Calculations on an isolated Ti adatom on Co(0001) with r2SCAN+rVV10 (remark: this method missed its lab check on metal adatoms) yield an adsorption energy from the free atom (negative if bound) of -4.983 eV. With optB88-vdW//rev-vdW-DF2, we obtain for the reaction MoO2I2(g) + 1/2 chd(g) → Mo(s) + 1/3 C6H6(g) + CO2(g) + 2 HI(g) (chd: 1,3-cyclohexadiene) (remark: this method missed its lab check, putting depositions too far uphill) an electronic reaction energy of 1.62 eV, a reaction free energy with each gas at 1 bar (200 °C) of 0.33 eV, a reaction free energy with each gas at 1 bar (300 °C) of 0.10 eV and a reaction free energy with each gas at 1 bar (400 °C) of -0.12 eV. Calculations on monolayer GaSe-type AlS on a polar monolayer of CuInP2S6 (√3×√3 on 1×1 cells, rotated by 30°, the polar layer strained to fit) with r2SCAN+rVV10 (remark: not checked against measurements) yield a biaxial strain of the CuInP2S6 layer of 1.22 %, a magnitude of the electrostatic potential step across a lone CuInP2S6 layer on this lattice of 0.491 V and a biaxial strain of the GaSe-type AlS layer of 0.00 %. Calculations on gaseous ReO2F (name: fluorodioxorhenium) with binary-encounter-Bethe (BEB) theory on Hartree-Fock orbitals with an ωB97M-V threshold (remark: not checked against measurements; Hartree-Fock's electronic state may differ from DFT's) yield a peak total electron-impact ionization cross section of 7.33 Å² and an electron energy at the peak of the ionization cross section of 100 eV. With DFT-LDA, we obtain for an anatase cell of 8 TiO2 units with 5 of its titanium atoms replaced by hafnium (one quasi-random cell, stress-free, space group P2, the ideal anatase cell's axes a ≤ b) (remark: the same calculation in PBEsol on the r2SCAN+rVV10 structure missed its lab check) an optical permittivity along a of 5.10, an optical permittivity along b of 5.10 and an optical permittivity along c of 4.77. With PBE0-D3(BJ) on r2SCAN+rVV10 geometries, we obtain for one Kr atom in Si3N4 in non-crystalline form (at one cell's bottleneck, in a ring of 5 Si and 5 N atoms, centred 1.85 Å from the nearest atom of the undisturbed glass, closest contact Kr to Si 2.23 Å) (remark: not checked against measurements; a learned potential made the glass; bonds of the glass change; a lower path may be missing) a barrier to permeation (highest point of the easiest path through the glass, relative to the free gas) of 10.1 eV and a barrier to diffusion (highest point of the easiest path through the glass, relative to the lowest site) of 6.87 eV. With r2SCAN on r2SCAN+rVV10 geometries, we obtain for a free-standing (011) film of 12 cation layers cut from polar orthorhombic (Pca21) ZrO2 (polar axis c, 1×2 cell, with 1 × (O²⁻ added on the positive face and O²⁻ taken off on the negative face) per 76 Å² cell) (remark: not checked against measurements; rough, as the bare film leaves this phase) an energy change from the bare film (per pair of charges put on the faces, negative if favorable) of 1.716 eV. With transition-state theory on rev-vdW-DF2//r2SCAN+rVV10, we obtain for tris(dimethylamino)silane adsorbed on a full inhibitor layer of aniline (bound by aniline → C6H6N* + ½ H2; 2.0 per nm²), less one molecule per cell, on pristine W(110) (1.48 nm² cell, gas at 10 Pa) (remark: not checked against measurements; with estimated vibrations) a log10 of the equilibrium fractional coverage by the intact molecule, ignoring reactions (250 °C) of -3.7. Calculations on V_O near the interfaces of SiO2 on the two polar faces of 4H-SiC (3.8 Å into the amorphous SiO2 from interface 2, the C face, (000-1), of 4H-SiC against SiO2, at a site bonded to 2 Si) with TASK (remark: one site in one model; the same calculation in HSE06 missed its lab check) yield a transition level above valence band of 4H-SiC (+2/0) of 0.79 eV. With scalar-relativistic r2SCAN, we obtain for an isolated Be⁰–Ca⁰ atom pair (lowest electronic state found, the interaction energy over the bare nuclei's repulsion) (remark: not checked against measurements) a screening function (0.07 Å apart) of 0.624, a screening function (0.1 Å apart) of 0.529, a screening function (0.125 Å apart) of 0.467, a screening function (0.15 Å apart) of 0.416, a screening function (0.2 Å apart) of 0.338 and a screening function (0.25 Å apart) of 0.275. Calculations on an isolated Ta adatom on Pt(111) with transition-state theory on r2SCAN+rVV10 (remark: this method missed its lab check on barriers; the program warned about an electronic state) yield a rate per path of hopping in the easiest direction (25 °C) of 2.3e+08 s⁻¹, a rate per path of hopping in the easiest direction (100 °C) of 1.6e+09 s⁻¹, a rate per path of hopping in the easiest direction (250 °C) of 1.4e+10 s⁻¹ and a rate per path of hopping in the easiest direction (400 °C) of 4.7e+10 s⁻¹. Calculations on a Zr substitutional on Zn in zinc-blende ZnSe (with the pure elements as reservoirs) with r2SCAN with HSE06 band edges (remark: not checked against measurements) yield a formation energy with Fermi level in mid gap of -0.02 eV and a most stable charge with Fermi level in mid gap of 2 e. With r2SCAN with HSE06 band edges, we obtain for a B substitutional on Hf in HfO2 (hafnium(IV) oxide) (Pca2_1, #29) (remark: this method missed its lab check) a lowest stable charge of -1 e. Calculations on an O atom (bonded to 1 In, 2 Ga and 1 Zn at 1.85 to 2.17 Å) in amorphous InGaZnO4 quenched at 270 K/ps (defect-free, quenched sample 3) with HSE06 on r2SCAN geometries (remark: such values missed their lab check; a learned potential made the glass) yield a quadrupole coupling C_Q of ¹⁷O of 2.02 MHz. Calculations on the gas-phase dissociative electron attachment e⁻ + AsH2(OEt) → AsH2⁻ + OEt with r2SCAN-D4//ωB97X-D3(BJ) (remark: not checked against measurements; a structure keeps a stray imaginary mode) yield a thermochemical threshold energy at 0 K of 1.42 eV. With B3LYP-D4/C-PCM, we obtain for the second transition state in the aqueous cleavage of the Si-Ge bond of Si(GeH3)(OH)2-GeH3 (a cluster model of SiGe) by HO2⁻ (keeping its O-O bond) (3 further explicit waters, etchant at 1 mol/L, associative path; at this point: Si-Ge breaks) a Si-Ge distance (bond to the leaving group) of 3.128 Å and a magnitude of the imaginary frequency of 80 cm-1. Calculations on HfI4 adsorption on TiN(111) carrying a complete O overlayer in the positions of the next N plane (coverage 1.08 per nm², intact) with vdW-DF2 (remark: not checked against measurements; an idealized termination; at best metastable, as a reacted form is lower in r2SCAN+rVV10; a bond of the surface opens) yield an adsorption energy (negative if bound) of -0.84 eV. Calculations on the RuAl(100) slab with one Rh atom substituted at the Ru site 4.3 Å below its Al-terminated surface with BEEF-vdW on rescaled rev-vdW-DF2 geometries (remark: the same calculation in rev-vdW-DF2 missed its lab check on pure metals) yield a substitution energy (Rh taken from solid Rh, Ru returned to solid Ru) of -0.99 eV. Calculations on the gas-phase reaction Li(NEt2) → LiH + EtN=CHMe with CCSD(T)//PBE0-D3(BJ) (remark: not checked against measurements; the saddle lies below the separated products) yield an activation enthalpy at 298 K (one step) of 90.4 kJ/mol. Calculations on a Ti atom (in C6H18N3Ti; bonded to 3 N, and to 3 O of the surface) of the adsorbed product of the step O-H* + Ti(NMe2)4 → O-Ti(NMe2)3* + HNMe2 on amorphous Ta2O5 with 4.7 OH per nm² (coverage 0.79 per nm²) with r2SCAN ΔSCF on r2SCAN+rVV10 geometries (remark: its lab check passed, but had no case like this; one small patch, and a learned potential made the glass; the surface is metastable, as it has a lower form; its calibration, in a metal, may not carry over; the product may have lower forms; less sure for a transition metal in a compound) yield a core-level Ti 2p3/2 binding energy (from the vacuum level of the adsorbate-free surface, calibrated to one measured line) of 461.07 eV. Calculations on the gas-phase abstraction InCl3 + CH3 → InCl2 + CH3Cl with transition-state theory with Eckart tunneling on CCSD(T)//ωB97X-D3(BJ) (remark: this method's rates of abstraction were about tenfold off measurements; its basis overbinds saddles with such heavy atoms, so the barrier is probably too low) yield a log10 of the rate constant in cm³ molecule⁻¹ s⁻¹ (100 °C, high-pressure limit) of -20.5, a log10 of the rate constant in cm³ molecule⁻¹ s⁻¹ (200 °C, high-pressure limit) of -18.7, a log10 of the rate constant in cm³ molecule⁻¹ s⁻¹ (300 °C, high-pressure limit) of -17.4 and a log10 of the rate constant in cm³ molecule⁻¹ s⁻¹ (400 °C, high-pressure limit) of -16.5. Calculations on the gas-phase reaction GaMe2(NH2) → GaMe(NH2) + Me with PBE0-D3(BJ) (remark: not checked against measurements) yield a bond dissociation enthalpy at 298 K of 312.4 kJ/mol and a reaction entropy at 298 K and 1 bar of 159 J/(mol K). Calculations on an interstitial O atom in α-germanium(II) telluride with r2SCAN+rVV10 yield a distance from the O atom to its nearest neighbour, Ge (charge 0) of 1.84 Å and a distance from the O atom to its nearest neighbour, Ge (charge -2) of 1.96 Å. With harmonic transition-state theory on rev-vdW-DF2, we obtain for the surface reaction CH3C(ads) + O(ads) → CH2C(ads) + OH(ads) on Ir(211) (remark: this method missed its lab check on barriers) a log10 of the forward rate constant in s⁻¹ (200 °C, per site at unit coverages) of -0.4, a log10 of the forward rate constant in s⁻¹ (300 °C, per site at unit coverages) of 1.8, a log10 of the forward rate constant in s⁻¹ (400 °C, per site at unit coverages) of 3.4 and a log10 of the backward rate constant in s⁻¹ (300 °C, per site at unit coverages) of 3.3. With HSE06 hybrid DFT, we obtain for an interstitial N atom neighboring a substitutional C impurity in diamond cubic elemental silicon (Fd-3m, #227) (in its lowest form at each charge) a relaxation volume (charge -1, Fermi level at the valence band top) of -15.5 Å³, a relaxation volume (charge -1, Fermi level at the conduction band bottom) of -12.7 Å³, a slope of the formation energy with tensile biaxial strain in the (001) plane (charge -1, Fermi level at the valence band top, minimum over orientations) of 105 meV/%, a slope of the formation energy with tensile biaxial strain in the (001) plane (charge -1, Fermi level at the valence band top, maximum over orientations) of 127 meV/%, a slope of the formation energy with tensile strain under uniaxial stress along [110] (charge -1, Fermi level at the valence band top, minimum over orientations) of -14 meV/% and a slope of the formation energy with tensile strain under uniaxial stress along [110] (charge -1, Fermi level at the valence band top, maximum over orientations) of 121 meV/%. With r2SCAN + SOC, we obtain for cubic rhodium monosilicide (P2_13, #198) (remark: not checked against measurements) a squared Drude plasma energy of 2.00 eV². Calculations on a P substitutional on C in zinc-blende carborundum (charge +1, no free-carrier scattering, 1e20 defects/cm³) with r2SCAN + T-matrix and Boltzmann transport (remark: this method missed its lab check on dopants that give free carriers; may not be converged in the phonon mesh) yield a lattice thermal conductivity at 300 K (with only the defect's mass change) of 400 W/(m K). With r2SCAN+rVV10, we obtain for m-ZrO2 (space group P21/c) with substitutional Y at 6.25% and Ga at 6.25% of cation sites plus charge-compensating vacancies at 3.12% of O sites (stress-free, one quasi-random Zr28Y2Ga2O62 cell) (remark: not checked against measurements) a shortest edge of the pseudocubic cell of 5.158 Å, a middle edge of the pseudocubic cell of 5.212 Å and a longest edge of the pseudocubic cell of 5.286 Å. Calculations on polar orthorhombic (Pca21) ZrO2 with Sc on 6.25% of the cation sites and Mo on 3.12% of the cation sites (stress-free, one quasi-random Zr29Sc2MoO64 cell, single domain, axis 1 the long one and 3 along the polarization as counted from fluorite) with r2SCAN+rVV10 (remark: not checked against measurements) yield an elastic constant C44 of 85 GPa, an elastic constant C55 of 83 GPa and an elastic constant C66 of 120 GPa. Calculations on the ligand transfer F* + SiCl(CH3)3 → Cl* + SiF(CH3)3, which hands Cl to a top La atom (originally bonded to 9 F) on LaF3 (0001) surface (1.33 nm² cell) with rev-vdW-DF2//r2SCAN+rVV10 (remark: not checked against measurements) yield an adsorption energy before reaction (negative if bound) of -0.49 eV, a reaction energy (from the separated reactants to the separated products) of -0.46 eV and a reaction energy (from the separated reactants to the adsorbed products, before desorption) of -0.08 eV. Calculations on dissociative electron capture by BiF yielding Bi⁻ + F in the gas phase with B2GP-PLYP-D3(BJ)//ωB97X-D3(BJ) (remark: not checked against measurements) yield a thermochemical threshold energy at 0 K of 2.87 eV. Calculations on the reaction SiCl3* → SiCl2* + Cl* (decomposition of an adsorbed fragment; the group's Cl moves to a surface Si atom that is two bonds from its site, and its Si atom bonds to a surface Ge atom that is two bonds from its site) at the two atoms of one dimer (Si-SiCl3 and Si-Cl) on otherwise clean Si0.5Ge0.5(001)-(2×1) strained to the Si lattice constant (−2.0%) (2.36 nm² cell) with HSE06-D3(BJ)//r2SCAN+rVV10 (remark: r2SCAN+rVV10 missed its lab check on barriers; a state with two lone dangling bonds may have a lower, spin-polarized form; one random arrangement of the alloy; the reference surface relaxed to a lower form) yield an activation barrier of 0.73 eV and a reverse barrier of 0.78 eV.